{"compound": "bare Ru(0001)", "system": "C6H6 adsorbed, 1.01 nm² cell, gas at 10 Pa", "method": "transition-state theory on r²SCAN+rVV10", "log10 of the equilibrium fractional coverage by the intact molecule, ignoring reactions (250 °C)": 0.0}
{"compound": "Si(100)-p(2×2) (bare surface, buckled dimers)", "system": "SiH3Cl adsorbed, 1.18 nm² supercell, gas pressure 10 Pa", "method": "transition-state theory on optB88-vdW//r²SCAN+rVV10", "remark": "not checked against measurements", "log10 of the equilibrium fractional coverage by the intact molecule, ignoring reactions (250 °C)": -6.6}
{"compound": "amorphous HfO₂ surface with an OH density of 6.7 nm⁻²", "system": "dicarbonyl(cyclopentadienyl)(ethyl)ruthenium adsorbed, 1.19 nm² supercell, gas pressure 10 Pa", "method": "transition-state theory on rev-vdW-DF2//r²SCAN+rVV10", "remark": "not checked against measurements; one patch of a glass that a learned potential made", "log10 of the equilibrium fractional coverage by the intact molecule, ignoring reactions (250 °C)": -6.9}
{"compound": "clean (110) surface of tungsten", "system": "(cyclopentadienyl)tris(dimethylamido)hafnium adsorbed on a full inhibitor layer of 1-hexyne (bound by BuCCH → C6H9* + ½ H2; 5.4 per nm²), 1.48 nm² supercell, gas pressure 10 Pa", "method": "transition-state theory on rev-vdW-DF2//r²SCAN+rVV10", "remark": "not checked against measurements; with estimated vibrations", "log10 of the equilibrium fractional coverage by the intact molecule, ignoring reactions (250 °C)": -11.0}
{"compound": "bare Co(0001)", "system": "MoO2Cl2 adsorbed on a full inhibitor layer of ethanol (bound by EtOH → C2H5O* + ½ H2; 5.4 per nm²), 1.47 nm² cell, gas at 10 Pa", "method": "transition-state theory on rev-vdW-DF2//r²SCAN+rVV10", "remark": "not checked against measurements; it binds more strongly between the inhibitors; rates may be too high at low temperature; the adsorbed precursor is ionized, so this holds only at about one per cell; with estimated vibrations", "log10 of the equilibrium fractional coverage by the intact molecule, ignoring reactions (400 °C)": -8.2}
{"compound": "amorphous TiO₂ surface with an OH density of 4.1 nm⁻²", "system": "tetrakis(dimethylamido)titanium adsorbed on a full inhibitor layer of (dimethylamino)trimethylsilane (bound by SiMe3(NMe2) + H* → SiC3H9* + C2H7N; 3.4 per nm²), less one molecule per cell,, 1.46 nm² supercell, gas pressure 10 Pa", "method": "transition-state theory on optB88-vdW//r²SCAN+rVV10", "remark": "not checked against measurements; one patch of a glass that a learned potential made; with estimated vibrations", "log10 of the equilibrium fractional coverage by the intact molecule, ignoring reactions (250 °C)": -5.3}
{"compound": "amorphous SiO₂ surface with an OH density of 4.1 nm⁻²", "system": "HfCl4 adsorbed, 1.45 nm² supercell, gas pressure 10 Pa", "method": "transition-state theory on HSE06-D3(BJ)//r²SCAN+rVV10", "remark": "not checked against measurements; one patch of a glass that a learned potential made; the slab has a lower form", "log10 of the equilibrium fractional coverage by the intact molecule, ignoring reactions (250 °C)": -1.3}
{"compound": "clean (111) surface of copper", "system": "SiH3(NSi2H6) adsorbed, 0.88 nm² supercell, gas pressure 10 Pa", "method": "transition-state theory on rev-vdW-DF2//r²SCAN+rVV10", "remark": "this method missed its lab check on desorption", "log10 of the equilibrium fractional coverage by the intact molecule, ignoring reactions (250 °C)": -8.6}
{"compound": "a-Si₃N₄ with 4.3 NH₂/nm² and 4.3 NH/nm²", "system": "Hf(NO3)4 adsorbed on a full inhibitor layer of acetic acid (bound by AcOH + NH2* → C2H3O2* + NH3; 4.3 per nm²), less one molecule per cell,, 1.16 nm² supercell, gas pressure 10 Pa", "method": "transition-state theory on optB88-vdW//r²SCAN+rVV10", "remark": "not checked against measurements; one patch of a glass that a learned potential made; the slab has a lower form; with estimated vibrations", "log10 of the equilibrium fractional coverage by the intact molecule, ignoring reactions (250 °C)": -2.1}
{"compound": "amorphous Al₂O₃ surface with an OH density of 7.2 nm⁻²", "system": "isopropoxodimethylaluminium adsorbed on a full inhibitor layer of aniline (bound by aniline + OH* → C6H6N* + H2O; 4.5 per nm²), 1.11 nm² supercell, gas pressure 10 Pa", "method": "transition-state theory on optB88-vdW//r²SCAN+rVV10", "remark": "not checked against measurements; one patch of a glass that a learned potential made; the slab has a lower form; with estimated vibrations", "log10 of the equilibrium fractional coverage by the intact molecule, ignoring reactions (250 °C)": -7.7}
{"compound": "hydroxylated m-ZrO₂(-111) surface (4.5 bridging OH/nm²)", "system": "bis(ethylcyclopentadienyl)ruthenium adsorbed on a full inhibitor layer of butanethiol (bound by BuSH + OH* → C4H9S* + H2O; 3.0 per nm²), 1.33 nm² supercell, gas pressure 10 Pa", "method": "transition-state theory on r²SCAN+rVV10", "remark": "not checked against measurements; with estimated vibrations", "log10 of the equilibrium fractional coverage by the intact molecule, ignoring reactions (250 °C)": -6.6}
{"compound": "clean (110) surface of molybdenum", "system": "tetrakis(dimethylamido)hafnium adsorbed on a full inhibitor layer of ethanol (bound by EtOH → C2H5O* + ½ H2; 5.9 per nm²), 1.54 nm² supercell, gas pressure 10 Pa", "method": "transition-state theory on optB88-vdW//r²SCAN+rVV10", "remark": "not checked against measurements; with estimated vibrations", "log10 of the equilibrium fractional coverage by the intact molecule, ignoring reactions (250 °C)": -7.7}